compound, space group, case, theory, remark, result
Cu(111) slab with a single I-for-Cu substitution at 2.1 Å depth, -, -, RPBE on rescaled rev-vdW-DF2 geometries, "the same calculation in rev-vdW-DF2 missed its lab check on pure metals; metastable, as a structure with a displaced host atom lies over 1 eV lower", E_f(I_Cu) vs. HI(g) − 0.5 H2(g) and solid Cu 2.71 eV; ΔE_seg (this site minus the equivalent site at 4.1 Å depth) -0.15 eV
HfO2/SiO2 gate stack on Si(001), -, O atom (bonded to 2 Si at 1.60 to 1.70 Å with an angle of 152°; 2.3 Å from the defect's centre; 1.0 Å into the amorphous SiO2 from the Si/SiO2 interface at the channel's upper face) at interstitial H (charge -1; 0.9 Å into the amorphous SiO2 from the Si/SiO2 interface at the channel's upper face) in a stack, r2SCAN ΔSCF on HSE06 geometries, atoms' shifts narrowly missed their lab check; one small model of the interface, O 1s binding energy shift with respect to the average peak position within the amorphous SiO2 on top of the channel without the defect -1.70 eV
"clean Si(001)-2×1, with one Ga atom just under the site", -, "reaction AsH3(g) → AsH2* + H* (dissociative adsorption) at the two atoms of one dimer (bare Si and bare Si), 2.36 nm² cell", r2SCAN+rVV10, this method missed its lab check on barriers, transition state energy with respect to the isolated reactants -0.40 eV; ΔE‡_rev 2.06 eV
the aqueous cleavage of the Mo-O bond of MoO2(OH)-OMoO2OH (a cluster model of MoO3) by F⁻, -, "3 further explicit waters, etchant at 1 mol/L, a path on which the metal first binds the new group", r2SCAN-D4/SMD//B3LYP-D4, "this method missed its lab check; the vibrations don't confirm a saddle; includes the metal's uptake of water; the metal may hold too few waters; forms with a further bridge, which can be much lower, were left out", "relative free energy of TS2 at 25 °C (Mo-O cleavage, separated reactants taken as zero) -26.4 kJ mol⁻¹"
clean InP(001)-2×4 with mixed dimers, -, "neutral C atom on P's site, 2.77 nm² cell", r2SCAN+rVV10, a carrier lies partly on the slab's underside, mean C–host bond distance with C in the 3rd atomic layer 2.22 Å; mean length of the C atom's bonds to the host (in the fifth atomic layer) 2.21 Å; mean length of the C atom's bonds to the host (in the seventh atomic layer) 2.21 Å
alpha-Al2O3, -, "Vac_{O}-Cl_{O} associate, charge 0, spin 1/2, about C1 symmetry, nucleus: Cl with 4 Al at 2.17 to 2.33 Å, part of the defect, 2.27 Å from the atom with the most spin", HSE06, the isotropic part lacks core polarization; in a test radical the isotropic part was over 25% off the all-electron value, ³⁵Cl isotropic HFCC 16.1 MHz; anisotropic ³⁵Cl hyperfine parameter b (A∥ = a + 2b) 0.96 MHz
amorphous SiO2 film surface with an areal OH density of 4.1/nm², -, "reaction C2H3O2* + H2 → AcOH + H* at a full inhibitor layer of acetic acid (bound by AcOH + OH* → C2H3O2* + H2O; 3.4 per nm²), 1.45 nm² cell, gas at 10 Pa", transition-state theory on rev-vdW-DF2//r2SCAN+rVV10, r2SCAN+rVV10 missed its lab check on layers' densities and losses; one patch of a glass that a learned potential made; the loss may only thin the layer; the slab has a lower form, "log10 of the net rate per site in s⁻¹ at 150 °C, for this reaction in the absence of competing ones -17.5; log10 of the net rate per site in s⁻¹ at 250 °C, for this reaction in the absence of competing ones -13.8; log10 of the net rate per site in s⁻¹ at 350 °C, for this reaction in the absence of competing ones -11.2; log10 of the net rate per site in s⁻¹ at 450 °C, for this reaction in the absence of competing ones -9.4"
unsupported (0001) nanosheet of 2 cation layers taken from the wurtzite polymorph of AlN (P6_3mc), -, "2×2 cell, with 3 × (F⁻ added on the positive face and H⁺ added on the negative face) per 33 Å² cell", r2SCAN+rVV10, not checked against measurements, "average Bader charge on the cations of cation plane 1, counting from the surface with positive polarization charge 2.44 e; average Bader charge on the cations of cation plane 2, counting from the surface with positive polarization charge 2.41 e"
GaN, No. 186, "ordered alloy formed by replacing 1 out of every 8 Ga atoms with Cd, wurtzite structure, neutral Ga7CdN8 cell of symmetry P3m1, in shear on (10-10) along [-12-10], other stresses relaxed", r2SCAN, "run without spin, though a magnetic state lies lower at the highest stress", interatomic distance of the most elongated Ga-N neighbor pair at 0% applied shear strain 1.969 Å; interatomic distance of the most elongated Ga-N neighbor pair at 1.4% applied shear strain 1.973 Å; interatomic distance of the most elongated Ga-N neighbor pair at 3.5% applied shear strain 1.980 Å; interatomic distance of the most elongated Ga-N neighbor pair at 7% applied shear strain 1.991 Å; interatomic distance of the most elongated Ga-N neighbor pair at 10.5% applied shear strain 2.002 Å; interatomic distance of the most elongated Ga-N neighbor pair at 14% applied shear strain 2.015 Å
Si0.5Ge0.5(100)-(2×1):F (one F per dimer atom), -, "etch step (*GeF)(*Si)2SiF + HF(g) → (*Si)2SiF2 + *GeHF (HF breaking the Si-Ge dimer bond), at the Si that starts bonded to F at 1.60, Si at 2.35, Si at 2.36 and Ge at 2.47 Å, whose 2.47 Å bond breaks, 1.22 nm² cell", HSE06-D3(BJ)//r2SCAN+rVV10, not checked against measurements; one random arrangement of the alloy, energy of adsorption before reaction (negative = favourable) -0.36 eV; E_rxn (product minus isolated reactants) -1.51 eV
β-Ga2O3, No. 12, "C_{O} defect, on the O site with 4 Ga neighbours at a mean 2.01 Å, net spin 1 μB at charge -1 and 0 μB at charge -2, in a metastable form at charge -1", HISS, "such barriers missed their lab check, and real ones can be far lower", "classical electron-capture energy barrier from the crossing of the configuration-coordinate curves, initial charge -1 0.00 eV; electron capture barrier from Marcus theory (initial charge state -1) 0.01 eV"
B on Sn's site in free-standing monolayer 1T-SnS2, -, -, HSE06, the defect holds the carrier little better than the perfect sheet does; the same atoms are lower as another defect; a charge is only barely stable; such values missed their lab check, (2+/+) double donor level above the valence band 0.18 eV; (2+/+) double donor level below the conduction band 2.34 eV; charge-state transition energy E(+2/+1) on the absolute vacuum scale -7.26 eV
"free monolayer of MoS2, with one top S in 16 missing", -, -, HSE06//r2SCAN+rVV10, "a thin slab's edges, which may be those of its other face", "E_VBM vs. vacuum level -6.25 eV; energy of the bottom of the conduction band, with the vacuum level as zero -4.62 eV"
gas-phase reaction HMe-amd → CH3NC(CH3)NCH2 + H2, -, "HMe-amd: N,N'-dimethylacetamidine", transition-state theory on CCSD(T)//PBE0-D3(BJ) with Lindemann falloff, the same calculation in ωB97M-V missed its lab check on main-group rates, "log10(k_uni/s⁻¹) at 300 °C, 100 Pa N2 buffer gas -16.1"
gas-phase reaction SiCl(CH3)3 + Si(NH2)4 → Si(CH3)3(NHSi(NH2)3) + HCl, -, second reactant: a molecular model of an amino group; surface modeled: silicon nitride, PW6B95-D3(BJ)//ωB97X-D3(BJ), not checked against measurements, enthalpy change from reactants to products at 298 K 42.7 kJ mol⁻¹
"indium gallium oxide (amorphous, 1 In per 1 Ga)", -, "In atom (bonded to 6 O; 3.74 Å from the defect) at an O vacancy holding two H (charge 0; as two H on metals; the missing O was bonded to 1 In and 2 Ga; nearest metals Ga at 1.9 Å, Ga at 2.0 Å, In at 2.2 Å, In at 3.2 Å and Ga at 3.2 Å)", HSE06 on r2SCAN geometries, "such values missed their lab check, which had only other elements; a learned potential made the glass", C_Q(¹¹⁵In) -175 MHz
Hf0.5Zr0.5O2 (polar orthorhombic Pca2₁) doped with Mg on 3.12% of the cation sublattice and charge-balanced by vacancies on 1.56% of O sites, -, "(001) film at -1% biaxial strain, one quasi-random Zr16Hf15MgO63 cell, uniform polarization reversal with the polar and spacer layers swapping roles", PBEsol, not checked against measurements, energy barrier for polarization reversal 55.6 meV per formula unit; total energy change on polarization reversal with the dopant configuration frozen 21.4 meV per formula unit; switched charge density along c divided by two (Ps) 53.6 μC cm⁻²
wurtzite BeO, -, Sb_{Be} defect, HSE06, a charge may not be stable; the host's gap may be too narrow, (2-/3-) triple acceptor level above the valence band 7.61 eV; (2-/3-) triple acceptor level below the conduction band 1.96 eV
"loss of a C atom from CNC* to the Co(0001) surface, leaving CN* + C*", -, -, harmonic transition-state theory on RPBE//rev-vdW-DF2, -, "lg(k_fwd/s⁻¹) at 200 °C 8.6; lg(k_fwd/s⁻¹) at 300 °C 9.5; lg(k_fwd/s⁻¹) at 400 °C 10.1; log10 of the reverse rate constant in s⁻¹ at 300 °C, per site at unit coverages 4.5"
(110) SrTiO3/BaTiO3 perovskite SL, -, "3 and 1 cation planes in turn, stress-free, space group Pm, pseudocubic axes a ≤ b", PBEsol, not checked against measurements; its symmetry isn't settled, lattice parameter along the a axis 3.921 Å; lattice constant b 3.921 Å; c lattice parameter 3.911 Å; V/Z 60.13 Å³; average M–X–M angle between connected octahedra 174.7 deg; greatest deviation of any interaxial angle from 90° 0.1 deg
CHCHCHCHC(ads) → CHCCHCHC(ads) + H(ads) on the W(110) surface, -, -, optB88-vdW//rev-vdW-DF2, the same calculation in rev-vdW-DF2 missed its lab check, "forward barrier Ea,fwd, referenced to the adsorbed reactant 0.37 eV"
Mo(N(CH3)2)4 adsorbed on Mo(110) precovered with 3.4 N(CH3)2 per nm², -, 1.75 nm² cell, r2SCAN+rVV10//rev-vdW-DF2, the same calculation in rev-vdW-DF2 missed its lab check on clean surfaces; an adsorbed state may be short-lived, ΔΔE_ads vs. clean surface (positive = weaker binding) 3.13 eV
amorphous InGaZnO4 (cooled at 270 K/ps), -, "O atom (bonded to 3 Ga at 1.83 to 1.95 Å), defect-free, quenched sample 5", r2SCAN, such values missed their lab check; a learned potential made the glass, C_Q(¹⁷O) 3.61 MHz; electric field gradient asymmetry parameter 0.89
asymmetric 48.9° grain boundary (1 -4 0)/(-10 -2 7) (Σ51) in fcc Rh, -, -, r2SCAN, -, "maximum interstitial hole radius, hole centre to nearest atom centre 2.17 Å"
gaseous Ru(CO)(PH3)⁺, -, "doublet, cation of: carbonyl(phosphine)ruthenium", ωB97X-D3(BJ), -, d(Ru–C) 1.833 Å; d(Ru–P) 2.235 Å; C–Ru–P angle 87 deg
Ge-I, -, "N_{Ge} defect, net spin 0 μB at charge +1 and 1 μB at charge 0", DD-r2SCAN, "from an extrapolated curve; such barriers missed their lab check, and real ones can be far lower", "classical electron-capture energy barrier from the crossing of the configuration-coordinate curves, initial charge +1 2.27 eV"
the second transition state in the aqueous cleavage of the Si-O bond of Si(OSiH3)F2-OSiH3 (a cluster model of SiO2) by water (helped by H3PO4), -, "3 further explicit waters, etchant at 1 mol/L, associative path; at this point: H transfer", ωB97M-V/SMD//B3LYP-D4, -, WBI of the Si–O bond to the leaving group 0.70; q_IAO(central Si) 1.95 e; charge of the departing O atom in the intrinsic atomic orbital basis -1.02 e
conversion of adsorbed Co(C2H5)Cl and adsorbed hydrogen into adsorbed CoCl and adsorbed C2H6 on Al/Co-terminated CoAl(110), -, -, r2SCAN+rVV10//rev-vdW-DF2, "the same calculation in rev-vdW-DF2 missed its lab check; the energy of spin polarization is rev-vdW-DF2's; the program warned about an electronic state; only an estimate, as no saddle converged; the slab's lower magnetic state isn't used", energy barrier measured from the isolated adsorbed reactants 0.47 eV
"MoF6 on an amorphous Si2N2O substrate functionalized with NH2 (1.7/nm²), OH (3.4/nm²) and NH (3.4/nm²)", -, "coverage 0.85 per nm², intact", r2SCAN+rVV10, "one small patch, and a learned potential made the glass; the surface is metastable, as it has a lower form", surface preparation energy (distortion to the adsorption geometry) 0.63 eV; deformation energy of the adsorbate 1.03 eV; interaction energy between the distorted adsorbate and distorted surface -2.36 eV; Ec^nl contribution to E_ads -0.27 eV
reaction Al(CH3CH(CH2)CH3)2(EtCp)* → Al(CH3CH(CH2)CH3)2* + (EtCp)* on Al-terminated RuAl(100), -, -, harmonic transition-state theory on optB88-vdW//rev-vdW-DF2, "the same calculation in rev-vdW-DF2 missed its lab check on barriers; no saddle, and the path may rise further", "lg(k_fwd/s⁻¹) at 200 °C 11.6; lg(k_fwd/s⁻¹) at 300 °C 11.7; lg(k_fwd/s⁻¹) at 400 °C 11.7; log10 of the reverse rate constant in s⁻¹ at 300 °C, per site at unit coverages 11.4; log10 of the reactive sticking probability at 300 °C 0.0"
zirconium-doped wurtzite Al0.75Sc0.25N (6.25% of the cation sites) with 2.08% compensating cation vacancies, -, "(0001) film at 0% biaxial strain, one quasi-random Al32Sc12Zr3N48 cell, single domain", r2SCAN+rVV10, not checked against measurements, C11 303 GPa; C12 154 GPa; C13 127 GPa; C33 220 GPa; C44 106 GPa
reaction cyclo[C(C)CCHC(CC)CHCH]* → CCHC(CC)CHCHCC* on Ru(0001) precovered with 9.8 O per nm², -, 1.02 nm² cell, harmonic transition-state theory on optB88-vdW//rev-vdW-DF2, "the same calculation in rev-vdW-DF2 missed its lab check on clean surfaces' barriers; the layer rearranges into a higher form than its reference, and a lower one may exist", lg(k_fwd/s⁻¹) at 200 °C 1.9; lg(k_fwd/s⁻¹) at 300 °C 4.1; lg(k_fwd/s⁻¹) at 400 °C 5.6